DD-r2SCAN run on HfZrO4 in Pc, Si on Hf's site, net spin 1 μB at charge -1 and 0 μB at charge -2 finished: total mass-weighted distortion ΔQ (-1/-2) = 2.44 amu^½ Å, largest shift in atomic position between the relaxed -1 and -2 charge states = 0.19 angstrom
HISS run on monoclinic gallium oxide, Na_Ga, Ga site with 6 O ligands, mean bond length 2.00 Å, net spin moment 1 μB when the charge is +1 and 0 μB when it is 0 finished: total mass-weighted distortion ΔQ (+1/0) = 2.93 amu^½ Å, largest shift in atomic position between the relaxed +1 and 0 charge states = 0.21 angstrom
HISS run on 3C-SiC in F-43m, Zn on Si's site, net spin 1 μB at charge -1 and 0 μB at charge -2 finished: total mass-weighted distortion ΔQ (-1/-2) = 1.25 amu^½ Å, largest shift in atomic position between the relaxed -1 and -2 charge states = 0.12 angstrom
HSE run on Si vacancy near the HfSiO4/Si(001) interface, 0.4 Å into the Si from interface 1, the upper (001) face of Si against HfSiO4, at a site bonded to 2 O + 2 Si (remark: one site in one model; one charge is only metastable; includes a wider rearrangement of the stack; not converged with the cell's size; this method missed its lab check; includes rebonding) finished: mass-weighted distortion ΔQ (0/-2) = 20.5 amu^½ Å
HISS run on corundum (alumina), Vac_O–Ge_Al complex, spin state with total moment 1 μB for defect charge 0 and 0 μB for defect charge -1 finished: total mass-weighted distortion ΔQ (0/-1) = 1.82 amu^½ Å, largest shift in atomic position between the relaxed 0 and -1 charge states = 0.21 angstrom
HSE run on o-hafnium oxide in Pca21, No. 29, W_Hf, spin state with total moment 2 μB for defect charge 0 and 3 μB for defect charge -1 finished: total mass-weighted distortion ΔQ (0/-1) = 4.41 amu^½ Å, largest shift in atomic position between the relaxed 0 and -1 charge states = 0.31 angstrom
DD-r2SCAN run on c-indium oxide, H_i–N_O complex, spin-polarized, total moment 1 μB at charge state +3 and 0 μB at charge state +2, not the lowest-energy structure but a metastable one at charge state +3 (remark: it has rearranged away from the named sites; one charge is never the lowest (negative U); the pair isn't bound at some charges) finished: total mass-weighted distortion ΔQ (+3/+2) = 4.28 amu^½ Å, largest shift in atomic position between the relaxed +3 and +2 charge states = 0.69 angstrom
HSE run on O interstitial near the amorphous Al2O3/amorphous InGa3Zn2O8 interface, a-InGa3Zn2O8, 2.2 Å from interface 1, neighbours 1 Al + 1 In + 1 Zn at q = +2, 2 Al + 1 Ga + 1 Zn at q = -2 (remark: one site in one model; a metastable level; includes a wider rearrangement of the stack; the defect moves or rebonds away from this site; not converged with the cell's size; this method missed its lab check; includes rebonding) finished: mass-weighted distortion ΔQ (+1/0) = 22.3 amu^½ Å
r²SCAN run on MgO in Fm-3m, Fe on Mg's site, net spin 5 μB at charge +1 and 4 μB at charge 0 finished: total mass-weighted distortion ΔQ (+1/0) = 1.08 amu^½ Å, largest shift in atomic position between the relaxed +1 and 0 charge states = 0.11 angstrom
HSE run on In on Hf's site near the interface of amorphous HfO2 on amorphous InGaZn4O7, 1.1 Å into the amorphous HfO2 from interface 2, at a site bonded to 6 O (remark: one site in one model; a metastable level; involves a charge at which the stack's own anions bond to each other; this method missed its lab check; includes rebonding) finished: mass-weighted distortion ΔQ (+1/0) = 5.6 amu^½ Å
HISS run on zincblende gallium phosphide in F-43m, No. 216, Li_Ga, spin state with total moment 1 μB for defect charge -1 and 0 μB for defect charge -2 finished: total mass-weighted distortion ΔQ (-1/-2) = 2.39 amu^½ Å, largest shift in atomic position between the relaxed -1 and -2 charge states = 0.23 angstrom
HISS run on wurtzite gallium nitride in P63mc, No. 186, F_i–P_N complex, spin state with total moment 1 μB for defect charge 0 and 0 μB for defect charge -1 (remark: one charge is never the lowest (negative U)) finished: total mass-weighted distortion ΔQ (0/-1) = 2.19 amu^½ Å, largest shift in atomic position between the relaxed 0 and -1 charge states = 0.23 angstrom
HSE run on m-zirconia, Tc_Zr, spin state with total moment 1 μB for defect charge -2 and 2 μB for defect charge -3 (remark: the spin is unsure; one charge is never the lowest (negative U)) finished: total mass-weighted distortion ΔQ (-2/-3) = 9.53 amu^½ Å, largest shift in atomic position between the relaxed -2 and -3 charge states = 0.90 angstrom
HSE run on an O vacancy near the interface of nitrided SiO2 on 4H-SiC(11-20), 2.6 Å into the amorphous SiO2 from interface 1, at a site bonded to 2 Si (remark: one site in one model; one charge is only metastable; a charge may be bound only by the small cell; this method missed its lab check; includes rebonding) finished: mass-weighted distortion ΔQ (+1/0) = 17.0 amu^½ Å
r²SCAN run on IGZO (InGaZnO4) in P2/m, No. 10, N_O–Li_Zn complex, cation-ordered model, O sublattice site surrounded by 2 Ga + 2 Zn at 2.03 Å on average, spin moment 2 μB at charge +2 and 1 μB at charge +1, higher-energy local minimum at charge +2 (remark: one charge is never the lowest (negative U); one charge would lose its carrier to a band) finished: total mass-weighted distortion ΔQ (+2/+1) = 4.61 amu^½ Å, largest shift in atomic position between the relaxed +2 and +1 charge states = 0.43 angstrom
HSE run on V_Ga near the Al2SiO5/GaN(0001) interface, 4.1 Å deep in GaN from interface 2, the N-polar (000-1) face of GaN in contact with Al2SiO5, 4-fold N coordinated (remark: one site in one model; the defect moves or rebonds away from this site; not converged with the cell's size; this method missed its lab check; includes rebonding) finished: mass-weighted distortion ΔQ (+2/0) = 12.3 amu^½ Å